First-principles data

gas-phase reaction Sc(N(CH3)2)3 → Sc(CH3NCH2)(N(CH3)2) + HN(CH3)2 by RPBE//PBE0-D3(BJ) (remark: the same calculation in ωB97M-V missed its lab check on main-group barriers; the saddle lies below the separated products) → activation enthalpy at 298 K (one step) 142.5 kJ/mol
Li2Ni12P7 (P-6), r2SCAN structure by r2SCAN + Boltzmann transport with a constant mean free path (remark: not checked against measurements) → transverse orbital magnetoresistance Δρ/ρ (averaged over three axes, with field times mean free path at 100 T nm) 2.2 %, transverse orbital magnetoresistance Δρ/ρ (averaged over three axes, with field times mean free path at 1000 T nm) 66 %, longitudinal orbital magnetoresistance Δρ/ρ (averaged over three axes, with field times mean free path at 100 T nm) 1.1 %, longitudinal orbital magnetoresistance Δρ/ρ (averaged over three axes, with field times mean free path at 1000 T nm) 23 %
the reaction CH3CH2CH2* → CH3CHCH2* + H* on Mo(110) by r2SCAN+rVV10//rev-vdW-DF2 (remark: not checked against measurements) → reaction energy (each species adsorbed separately) -0.56 eV
bixbyite In2O3 (Ia-3), Zn on In's site next to interstitial H, charge +1, spin 1/2, on the In site with 6 O at a mean 2.19 Å, about C1 symmetry, nucleus: In with 6 O at 2.13 to 2.29 Å, 4.79 Å from the atom with the most spin by hybrid DFT (HSE06) (remark: the isotropic part lacks core polarization) → principal ¹¹⁵In hyperfine value (smallest in size) -42.6 MHz, principal ¹¹⁵In hyperfine value (middle in size) -46.9 MHz, principal ¹¹⁵In hyperfine value (largest in size) -47.1 MHz
FeSi-type RuSi, Sn at the Si position, dopant-favourable growth limit, (Δμ_Sn, Δμ_Si) = (-0.25, -1.32) eV with respect to the elements by r2SCAN with HSE06 band edges (remark: an unsure finite-size correction; not checked against measurements) → formation energy with Fermi level at valence band top (charge 0) 1.07 eV, formation energy with Fermi level in mid gap 1.07 eV
hawleyite (CdS), Ge at the S position by r2SCAN with HSE06 band edges → transition level above valence band (0/-1) 1.68 eV, transition level below conduction band (0/-1) 0.42 eV
an interstitial O2 molecule in amorphous In-Ga-Zn oxide (In:Ga:Zn = 10:1:1), at a site beside a void where it rests at charge 0 as a triplet O2 molecule, with O bonded to no metal, and O bonded to no metal by DD-PBE0 (remark: a learned potential made the glass; not checked against measurements, and a related check on crystals missed; one site in one model) → transition level below conduction band (0/-1) 0.63 eV
a free-standing (101) film of 8 cation layers cut from polar orthorhombic (Pca21) Hf0.5Zr0.5O2, polar axis c, Hf and Zr in alternate planes, in-plane lattice relaxed, with areas as cut, with 1 × (OH⁻ added on the positive face and H⁺ added on the negative face) per 37 Å² cell by r2SCAN+rVV10 (remark: not checked against measurements) → mean bond length of O bound to 2 cations (at the polarization's negative face) 1.97 Å, mean Bader charge of O bound to 2 cations (at the polarization's negative face) -1.25 e, mean bond length of O bound to 3 cations (at the polarization's negative face) 2.14 Å, mean Bader charge of O bound to 3 cations (at the polarization's negative face) -1.32 e, mean bond length of OH bound to 2 cations (at the polarization's negative face) 2.21 Å, mean Bader charge of OH bound to 2 cations (at the polarization's negative face) -0.70 e